Simulation summary

Q: What does r²SCAN+rVV10 give for PtSnS₄ in P2/m?
A: The bulk modulus is 43 GPa.

Task: estimate the PBEsol result for the (101̄0) C40 NbSi₂ surface.
Answer: surface energy 2.46 J/m2

Q: What does r²SCAN+rVV10, with independent particles give for OsTe₃ in Pnnm?
A: The film's extinction coefficient k at 365 nm is 2.29 and the film's refractive index n at 365 nm is 3.30.

Q: What does r²SCAN+D4 give for pilsenite (Bi₄Te₃) in R3̄m?
A: The bulk modulus is 34 GPa.

Q: What does r²SCAN+rVV10 give for Tl4SnTe3 in I4/mcm?
A: The shear modulus is 18 GPa and the Young's modulus is 46 GPa.

Q: What does r2SCAN give for Li₅Ti₄Nb₅SiO₂₅ in P1?
A: The density is 3.94 g/cm³, the energy above competing phases is 74 meV/atom and the cohesive energy is 6.26 eV/atom.

Q: What does phonons alone in r²SCAN, at 300 K give for CaMgZn₄Al₄Ge₄ in P3̄m1?
A: The mean free path of electrons at 300 K in r2SCAN is 29.0 nm.

Q: What does r2SCAN give for LiGe₂Br₅ in Cm?
A: The electronic permittivity by r2SCAN is 4.83.

Task: estimate the HSE06, with r²SCAN's spin-orbit correction result for FeGeSi in Cmce (wavelength: 940, thickness: 600, diameter: 5, bias: 1.2, gap: HSE06, bands: hse06).
Answer: theoretical band gap in the photodiode 1.20 eV

Q: What does r2SCAN give for Sc₃Se₃S in I4₁32?
A: The volume is 22.0 Å³/atom.

Task: estimate the r2SCAN result for SrZr₂N₃ in P3̄m1.
Answer: volume 13.6 Å³/atom

Task: estimate the r2SCAN result for GeSi₈As₇ in P2/m.
Answer: volume 25.8 Å³/atom